Simulation summary

SnAsTe3, Pb dopant on an As site (Pb(As)) in a sheet, 1 out of 7 | SCAN+rVV10 (remark: doubtful: the cells may differ in a second way, such as a distortion that only some of them made, so their differences needn't come from the stated change) | vacuum work function: 5.05 eV
ruthenium indium iodide RuInI6 [C2], 2D slab, 1L nanosheet | BEEF-vdW | vacuum work function: 5.80 eV
Ca-Zn-Ga compound CaZn3Ga [I4mm], (100) face, 4.2 Å thick layer | r2SCAN+rVV10 | vacuum work function: 3.61 eV
La-Pd-Ni-Cu compound La2PdNiCu [P21/m], (010) face, 6.2 Å thick layer | r2SCAN | vacuum work function: 3.03 eV